First-principles data

- α-cristobalite SiO2(101) with 4.9 F per nm², then modified (O replaced by 2 F: 3.7 per nm²), recoil ejection of SiF3 from the surface, SiF3 with 1 Si-O bond to the surface given 10.96 eV of translational energy straight out along the normal, its Si starting 1.02 Å under the highest atom, single run in a 1.63 nm² cell at 0 K: r2SCAN molecular dynamics ejection angle from the surface normal as the SiF3O clears the surface 35 deg, in-plane COM kinetic energy of the outgoing SiF3O as it escapes the surface 0.28 eV, internal kinetic energy of SiF3O at the moment of escape 0.12 eV, kinetic energy of the substrate when the SiF3O group clears the surface 1.17 eV, maximum slab-atom displacement d_max as the SiF3O clears the surface 2.97 Å
- interstitial O near the monoclinic HfO2(001)/amorphous SiO2 interface, distance to interface 2 = 0.1 Å, in a-SiO2, CN(Si) = 2 at q = 0, CN(Si) = 2 at q = -2: r²SCAN (remark: one site in one model; includes a wider rearrangement of the stack; the defect moves or rebonds away from this site; its depth differs with its charge; the same calculation in HSE06 missed its lab check) disproportionation energy U_eff for 2 D^q → D^(q+1) + D^(q−1), q = -1 -1.92 eV
- 4H-carborundum, F at an interstitial site adjacent to Ga at the Si position, 4H polytype, charge -1, spin 1/2, on the hexagonal site of Si, about C1 symmetry, nucleus: C with 3 Si at 1.83 to 1.89 Å, with the most spin: HSE06 (remark: this charge is never the stable one) principal ¹³C hyperfine coupling constant of smallest magnitude 4.03 MHz, ¹³C hyperfine principal value A2 (intermediate in magnitude) 4.10 MHz, largest-magnitude principal value of the ¹³C hyperfine tensor 176 MHz, core-polarization contribution to the ¹³C isotropic hyperfine coupling constant -65.6 MHz
- O2 adsorbed on Ge(111), with one Cl on each top Ge atom, coverage 0.80 per nm², intact: ωB97M-V//r2SCAN+rVV10 (remark: not checked against measurements) adsorption energy E_ads (negative = exothermic) -0.08 eV
- hydroxylated m-ZrO2(-111) at a bridging OH coverage of 4.5 nm⁻², C atom (bonded to 2 H, O and C) of intact adsorbed BuOH, θ = 0.75 nm⁻²: PBEsol ΔSCF on r2SCAN+rVV10 geometries (remark: not checked against measurements; a bond of the surface opens) core-level C 1s binding-energy shift (relative to C bonded to 2 H, O and C in gaseous BuOH) -1.05 eV
- atomic H on the Al/Ru-terminated RuAl(110) surface, 1.3 H atoms/nm², most stable site: rev-vdW-DF2 lowest of three vibrational eigenfrequencies with only the H atom free to move 411 cm⁻¹, middle of the three vibrational frequencies of H (host atoms fixed) 1071 cm⁻¹, frozen-host frequency of the hardest of the three vibrational modes of the hydrogen atom 1151 cm⁻¹
- hafnium zirconate (HfZrO4) (space group Pc, monoclinic), Ta at the Hf position adjacent to La at the Hf position, polar orthorhombic phase, Hf and Zr in alternate (001) planes, charge +1, spin 1/2, about C1 symmetry, nucleus: Zr with 7 O at 2.03 to 2.29 Å, 4.03 Å from the atom with the most spin: DD-PBE0 on HSE06 geometries (remark: a lower, rearranged state exists; the isotropic part lacks core polarization) anisotropic component (A∥ − A_iso)/2 of the ⁹¹Zr hyperfine tensor -5.48 MHz
- Nb_1 on W(211): transition-state theory on r2SCAN+rVV10 with PBEsol's prefactor (remark: this method missed its lab check on barriers; the program warned about an electronic state; the slab's magnetism may be an artefact; the prefactor is assumed, and may be tenfold off) exchange rate per path with a surface atom at 25 °C 8e-24 s⁻¹, exchange rate per path with a surface atom at 100 °C 1.1e-16 s⁻¹, exchange rate per path with a surface atom at 250 °C 1.5e-08 s⁻¹, exchange rate per path with a surface atom at 400 °C 0.00049 s⁻¹
- P_Si–H complex near the Si(001)/Si4O5N2 interface, distance from interface 1 into the Si: 1.0 Å: TASK (remark: one site in one model; one charge is only metastable; the same calculation in HSE06 missed its lab check) Fermi energy relative to the Si VBM at which charge states +2 and +1 are equally stable -0.11 eV, Fermi energy relative to the Si VBM at which charge states +2 and 0 are equally stable -0.30 eV, Fermi energy relative to the Si VBM at which charge states +1 and 0 are equally stable -0.50 eV
- aqueous cleavage of the Ge-Ge bond of GeH3-GeH3 (a cluster model of germanium) by NH2O⁻, 3 extra explicit H2O, [etchant] = 1 M, direct route, no adduct: ωB97M-V/SMD//B3LYP-D4 (remark: this method missed its lab check; the vibrations don't confirm a saddle) Gibbs free energy of the first transition state (Ge-O bond formation and Ge-Ge bond cleavage) relative to the separated reactants at 25 °C 83.1 kJ/mol
- GeH4 on a suspended single layer of WS2, molecular adsorbate, areal density 0.72 nm⁻²: RPBE-D3//r2SCAN+rVV10 (remark: not checked against measurements) adsorption energy E_ads (negative = exothermic) -0.23 eV
- H3O⁺-assisted cleavage of the Hf–N bond in Hf(OH)3-NH2 (a model cluster for the oxidized hafnium nitride surface) by HF in water, extra explicit H2O: 3, etchant: 1 mol/L, preassociated, pathway: metal binds incoming ligand first: ωB97M-V/C-PCM//B3LYP-D4 (remark: this method missed its lab check; includes the metal's uptake of water; the metal may hold too few waters) G(reactant complex) − G(separated reactants) at 25 °C -192.7 kJ/mol, Gibbs free energy of the first transition state (Hf-F bond formation) relative to the separated reactants at 25 °C -150.8 kJ/mol, G(intermediate) − G(separated reactants) at 25 °C (bond intact, new non-aqua ligand on the metal) -229.8 kJ/mol, G(TS2) − G(separated reactants) for the Hf–N bond-breaking step at 25 °C -186.0 kJ/mol, product-complex free energy at 25 °C, referenced to the free reactants -241.8 kJ/mol
- alpha-aluminium oxide, Si at the Al position adjacent to Ca at the Al position, charge +1, spin 1/2, about C1 symmetry, nucleus: Al with 6 O at 1.80 to 2.18 Å, 2.18 Å from the atom with the most spin: HSE06 (remark: the isotropic part lacks core polarization) isotropic component of the aluminum-27 hyperfine interaction -23.5 MHz, ²⁷Al anisotropic hyperfine constant b (A∥ = a + 2b) 0.47 MHz
- TiO2:Al (rutile, 2 Al_Ti + 1 V_O in 8 f.u.), lowest-energy configuration found, (101) film coherently strained to RuO2, space group P1: r2SCAN+rVV10 (remark: not checked against measurements; the film keeps a shear from its dopants' order) film in-plane strain set through the basal cell parameter (positive in tension) -1.49 %, in-plane strain imposed via lattice parameter c (positive = tensile) 5.16 %
- H-passivated Si(110) (one H per top-layer Si) after substitution of F for H at 9.6 nm⁻², recoil ejection of F from the surface, PKA: F with 1 F–Si bond to the surface, depth from topmost atom: 0.05 Å, direction: outward normal, cell: 1.25 nm², temperature: 0 K: r2SCAN+rVV10 on r2SCAN geometries (remark: the same calculation in r2SCAN missed its lab check on differences between elements' cohesive energies) single-point removal energy of neutral F with no geometry optimization 5.69 eV
- monoclinic hafnium dioxide (space group P21/c, monoclinic), Ti at the Hf position adjacent to Ba at the Hf position, charge -1, spin 1/2, about C1 symmetry, nucleus: Hf with 7 O at 1.98 to 2.31 Å, 2.23 Å from the atom with the most spin: HSE06 (remark: this charge is never the stable one; the isotropic part lacks core polarization) isotropic hyperfine coupling constant of ¹⁷⁷Hf -17.9 MHz, ¹⁷⁷Hf dipolar HFC A_dip (A∥ = A_iso + 2A_dip) 0.58 MHz